Calculations on anion-doped polar o-Hf0.5Zr0.5O2 with 3.12% of the anion sites occupied by N and 1.56% of the O sites vacant as charge compensation ((111) layer strained biaxially by -2%, random alloy modelled by a single Hf16Zr16O61N2 SQS, no domain walls, long axis as 1 and polarization direction as 3, fluorite taken as the nonpolar reference) with PBEsol (remark: not checked against measurements) yield an elastic modulus C44 of 82 GPa, an elastic modulus C55 of 89 GPa and an elastic modulus C66 of 122 GPa.
With LDA, we obtain for polar orthorhombic (Pca21) Hf0.5Zr0.5O2 with Mg on 3.12% of the cation sites and Ta on 6.25% of the cation sites (fully relaxed (zero stress), one Zr15Hf14Ta2MgO64 SQS realization, single ferroelectric domain, Voigt axes 1 ∥ long lattice vector and 3 ∥ P counted from fluorite) (remark: not checked against measurements) an elastic modulus C44 of 89 GPa, an elastic modulus C55 of 94 GPa and an elastic modulus C66 of 132 GPa.
With PBEsol, we obtain for Pca2₁ ZrO2 with 12.5% Sc on cation sites, compensated by vacancies on 3.12% of O sites ((001) layer strained biaxially by -2%, random alloy modelled by a single Zr28Sc4O62 SQS, no domain walls, long axis as 1 and polarization direction as 3, fluorite taken as the nonpolar reference) (remark: not checked against measurements; the polar phase is strongly distorted) an elastic modulus C44 of 56 GPa, an elastic modulus C55 of 53 GPa and an elastic modulus C66 of 92 GPa.